Crystal & Symmetry & Case & Method & Remark & Result & observed \\
\hline
GaAl₅As₆ & Pm & - & PET-OMAD-S (machine-learned potential) & - & volume per atom 22.9 Å3/atom & - \\
6H-silicon carbide & - & initial symmetry P63mc, configuration 2 & HSE06 & - & calculated bandgap 3.02 eV & band gap 3.0 eV (6H, 300 K, indirect) \\
GaAlB2N4 & P1 & P1 order with 54% unlike pairs & PBEsol & - & crystallographic density D_x 4.281 g/cm³; mean NN distance 1.622 Å; lattice parameter along the a axis 5.327 Å; unit-cell edge length b 5.648 Å; lattice parameter c 5.739 Å & - \\
LaYAl₂O₆ & R32 & - & PBEsol & - & lattice parameter along the a axis 5.309 Å; lattice parameter c 12.85 Å; crystallographic density D_x 5.998 g/cm³; mean NN distance 1.983 Å; shortest Al nearest-neighbour distance 1.887 Å; first-shell Al bond distance (max.) 1.909 Å & - \\
ordered FeS₀.₂₅Te₀.₇₅ & Amm2 & - & PBE+D3(BJ) & - & E_f -0.15 eV/atom & - \\
TiNiAl₂ & Pmn2₁ & - & PBE & - & density of states N(E) averaged over approximately E_F ± 0.2 eV 0.719 states/eV per atom & - \\
cubic perovskite cesium cadmium fluoride & - & +2% biaxial strain parallel to (111) & PBE & without LO-TO splitting & top zone-centre optical mode 317 cm^-1 & - \\
ordered Mg₀.₅Zn₀.₅Cl₂ & P4̄m2 & +2% [110] uniaxial strain & LDA & - & electron effective mass m* 0.41 m_e & - \\
CdSnO₂ & P4mm & at the lattice parameters of MgSnO₂ & HSE06@PBE & - & calculated bandgap 1.01 eV & - \\
Mg4SnSiO8 & P3m1 & on the lattice of Mg4GeSiO8 & r2SCAN & - & electron effective mass m* 0.47 m_e & - \\
Ti4CN2 & I4/mmm & - & PBEsol & - & calculated bandgap 0.00 eV & - \\
ordered CdS₀.₈₇₅Se₀.₁₂₅ & P3m1 & - & LDA & - & E_f -0.67 eV/atom & - \\